DFT results

According to rMS-RPBEl, Be4Si3CN8 (C2, no. 5) (remark: doubtful: the cell and its end members may not have kept one structure) has an excess enthalpy over a mechanical mixture of I-42d BeCN2 and I-42d BeSiN2 of 122.2 meV per atom.